Computed values

r²SCAN gives RbO2 in Immm a share of the equilibrium shape on {001} of 35.2 %.
r²SCAN gives Sr7Au5 in C2/m, #12 a bulk modulus of 30 GPa.
r²SCAN+rVV10 predicts that K6PtSb2 in R-3m, #166 has a net moment of 0.00 μB per atom.
HSE06 gives zinc-blende AlP in F-43m a volume of 20.6 Å³ per atom.